At the r2SCAN+D3(BJ) level, Sc2STe2 (Cm) shows a density of 4.679 g/cm3, a mean nearest-neighbour distance of 2.710 Å, a lattice constant a of 14.53 Å, a unit-cell parameter b of 3.739 Å, a lattice parameter c of 10.02 Å and a lattice parameter β (conventional cell) of 100.5 deg.
At the r2SCAN+D3(BJ) level, C₈H₆Se₂ (P2₁/c) shows a density of 2.241 g/cm3, a mean nearest-neighbour distance of 1.216 Å, a lattice constant a of 9.172 Å, a unit-cell parameter b of 5.788 Å, a lattice parameter c of 7.859 Å and a lattice parameter β (conventional cell) of 112.5 deg.
According to HSE, indium disilicate (Fd3̄m) (+2% (001) biaxial strain) has a density of 6.162 g/cm3, a mean nearest-neighbour distance of 1.875 Å, a min. Si–1NN distance of 1.799 Å, a d_max from Si to its first coordination shell of 1.832 Å and a strain perpendicular to the (001) plane of -1.323 %. When unstrained In2Si2O7 (C2/m) is measured, the density is 5112 kg/m³.
According to r²SCAN, Hg4 S2 Se1 Te1 (P3m1) has a density of 7.599 g/cm3, a mean nearest-neighbour distance of 2.625 Å, a lattice constant a of 4.353 Å, a lattice parameter c of 28.57 Å and a ⟨d⟩ from the Hg site to its 4 NNs of 2.674 Å.
At the r²SCAN level, Ge1 Hf1 Ir1 Mn1 (F4̄3m) shows a density of 14.15 g/cm3, a mean nearest-neighbour distance of 2.668 Å, a lattice constant a of 6.161 Å and a ⟨d⟩ from the Hf site to its 8 NNs of 2.668 Å.
At the r²SCAN level, Fe4 Ge1 Hf1 Zn2 (P4/mmm) shows a density of 9.273 g/cm3, a mean nearest-neighbour distance of 2.551 Å, a lattice constant a of 4.354 Å, a lattice parameter c of 5.717 Å and a ⟨d⟩ from the Fe site to its 14 NNs of 2.779 Å.
At the GGA-PBEsol level, Al3 In3 P1 Sb5 (Pmm2) shows a density of 6.236 g/cm3, a mean nearest-neighbour distance of 2.846 Å, a lattice constant a of 5.430 Å, a unit-cell parameter b of 5.614 Å, a lattice parameter c of 9.304 Å and an average distance from the Al site to its first coordination shell of 2.943 Å.
According to r²SCAN, Ni2AgPt4 (Imm2) has a density of 16.45 g/cm3, a mean nearest-neighbour distance of 2.667 Å, a lattice constant a of 2.739 Å, a unit-cell parameter b of 3.794 Å, a lattice parameter c of 19.54 Å and a ⟨d⟩ from the Pt site to its 12 NNs of 2.735 Å.
At the GGA-PBEsol level, As2 Eu1 Pt1 (Cmcm) shows a density of 9.954 g/cm3, a mean nearest-neighbour distance of 2.627 Å, a lattice constant a of 4.340 Å, a unit-cell parameter b of 16.38 Å, a lattice parameter c of 4.664 Å and a ⟨d⟩ from the Eu site to its 15 NNs of 3.336 Å.
According to r²SCAN, Al4 Ca2 Li1 Zn3 (P4̄m2) has a density of 3.316 g/cm3, a mean nearest-neighbour distance of 2.685 Å, a lattice constant a of 4.147 Å, a lattice parameter c of 11.39 Å and an average distance from the Zn site to its first coordination shell of 2.595 Å.
According to rVV10, As3 Cl3 S2 Se1 (P1) (P1-ordered, unlike-pair fraction 40%) has a density of 3.670 g/cm3, a mean nearest-neighbour distance of 2.508 Å, a lattice constant a of 6.549 Å, a unit-cell parameter b of 6.578 Å and a lattice parameter c of 12.05 Å.
At the GGA-PBEsol level, Li3LaSb2 (P-3m1) shows a density of 4.996 g/cm3, a mean nearest-neighbour distance of 2.849 Å, a lattice constant a of 4.590 Å, a lattice parameter c of 7.345 Å and a ⟨d⟩ from the La site to its 14 NNs of 3.514 Å.